r2SCAN with HSE06 band edges predicts that interstitial H in Zn3Se2S [Cc] (in the growth that favours it most) has a formation energy with the Fermi level at midgap of 2.02 eV. r²SCAN gives ZrCo4Zn (1 0 0) [F-43m] (outermost layer Zn, subsurface 2 Co) a vacuum work function of 4.51 eV. HSE gives VMoO5 (0 0 1) [P4/n] (outermost layer O, subsurface V and 4 O, from the bulk band edges) a VBM depth below vacuum of 8.50 eV. r2SCAN+rVV10 with HSE06 band edges predicts that As-site P in monoclinic SiAs (4i site at (0.33, 0, 0.33), under the growth conditions most favorable for the defect) has a formation energy with the Fermi level at midgap of -0.01 eV. r²SCAN predicts that CaCr2P2 (1 0 3) [I4/mmm] (outermost layer Cr, subsurface P) has an on-site magnetic moment μ of the outermost Cr atoms of 3.16 Bohr magnetons. r2SCAN+rVV10 predicts that wurtz-stannite AgCd2GaSe4 (0 1 0) (outermost layer Se, subsurface Ag, from the bulk band edges) has a VBM depth below vacuum of 6.03 eV. DD-RSH-CAM predicts that a La-on-Cu antisite in La3CuGeS7 [P63] (remark: further charges may be stable) has a (2+/0) defect level above the top of the valence band of 2.67 eV and a (2+/0) defect level below the bottom of the conduction band of 0.38 eV. r²SCAN gives Ca2HfO4 (0 1 0) [Pbam] (outermost layer O, subsurface Ca, from the bulk band edges) an electron affinity χ of 0.62 eV. r²SCAN predicts that CsCl-type YbPd (1 1 0) (outermost layer YbPd, subsurface YbPd) has a vertical relaxation of surface palladium (negative towards the centre of the slab) of -0.26 Å and a vertical relaxation of surface ytterbium (negative towards the centre of the slab) of 0.06 Å. r2SCAN+rVV10 with HSE06 band edges predicts that S-site Cl in CdS [P63mc] (site 2a: 0 0 0.13) has a (+/0) defect level above the top of the valence band of 2.14 eV and a (+/0) defect level below the bottom of the conduction band of 0.03 eV. PBE0 predicts that the vacancy-H pair (Vac_{Si}–H_{i}) in α-quartz SiO2 [P3221] (remark: v_Si–H_i(-3) may not be converged; the host may rearrange around v_Si(-2)) has an association energy (positive means attraction) for (Vac_{Si}–H_{i})′′′ from Vac_{Si}′′ + H_{i}′ of 5.94 eV. r²SCAN predicts that interstitial Au diffusion in zinc-blende ZnSe (singly positive) (remark: this method missed its lab check) has a migration energy for three-dimensional diffusion of 0.36 eV. r²SCAN predicts that the (100) surface of FeMo3S4 [P-1] (ending in Fe over S, from the bulk band edges) has a VBM depth below vacuum of 4.94 eV. r²SCAN predicts that the chromium–iron anti-site defect pair in Sr2FeCrAsO3 [P4/nmm] (charge: 0) has a formation energy of a close antisite pair of 1.79 eV. r2SCAN with HSE06 band edges gives a Ca-on-In antisite in CaIn2F8 [C2/m] (remark: further charges may be stable) a zero-phonon energy for electron capture at a centre of charge 0 of 4.94 eV, a structural relaxation energy after a defect of charge 0 captures an electron of 2.62 eV, a mean phonon energy Eph for capture of an electron by the 0 charge state of 55 meV, a lower bound on the electron–phonon coupling strength (Huang–Rhys S) for electron capture at defect charge 0 of 47.7, a configuration-coordinate crossing-point barrier for electron capture by the 0 charge state of 0.52 eV and an emission peak energy for radiative electron capture in charge state 0 of 2.32 eV. r²SCAN gives SrC2-II (1 1 -1) (outermost layer Sr, subsurface C, from the bulk band edges) an electron affinity χ of 1.29 eV. r2SCAN with HSE06 band edges gives Sn vacancy in Mg2SnGeN4 [Pmn21] (remark: further charges may be stable) a photoluminescence linewidth at 300 K for recombination of a valence-band hole with the defect in charge state +1 of 0.56 eV. r2SCAN+U predicts that YMnAlO5 (0 1 0) [Pbam] (outermost layer a half-occupied layer of Y, subsurface a half-occupied layer of O, a half-occupied layer of O, a half-occupied layer of Y and Al) has a vertical relaxation of surface yttrium (negative towards the centre of the slab) of -0.23 Å. r2SCAN+U predicts that VO2 (1 1 0) [I4/m] (outermost layer O, subsurface V) has an average surface stress (fxx + fyy)/2 (positive in tension) of 1.4 N/m. r2SCAN with HSE06 band edges predicts that Co on Sc's site in SrCuScSe2S [Cmcm] has a N_unpaired (q = 0) of 0.00 and a N_unpaired (q = -1) of 3. HSE gives a Nb-on-Pb antisite in Pb2NbO2(SeO3)2Cl [P21] (site 2a: 0.31 0.45 0.52) (remark: further charges may be stable) a (3+/2+) defect level above the top of the valence band of 2.11 eV, a (3+/2+) defect level below the bottom of the conduction band of 1.48 eV, a (2+/+) defect level above the top of the valence band of 2.58 eV and a (2+/+) defect level below the bottom of the conduction band of 1.01 eV. r²SCAN predicts that the (10-10) surface of Y2PtSi3 [P6/mmm] (ending in half a plane of Y over 2 Si) has a vacuum work function of 3.03 eV. r²SCAN predicts that β-CuGaO2 has a distance to the convex hull of 174 meV per atom, a cohesive energy of 4.44 eV/atom and a crystal density of 5.76 g/cm3. Experiment gives CuGaO2 (R-3m) a density of 6.034 g/cm³ (X-ray). HSE gives an As vacancy defect in Ta4Co5As5 [I-4] (Wyckoff position 2c at (0, 0.5, 0.25)) (remark: further charges may be stable) a (+/0) defect level above the top of the valence band of 1.13 eV, a (+/0) defect level below the bottom of the conduction band of 0.76 eV, a (0/−) defect level above the top of the valence band of 1.34 eV and a (0/−) defect level below the bottom of the conduction band of 0.54 eV.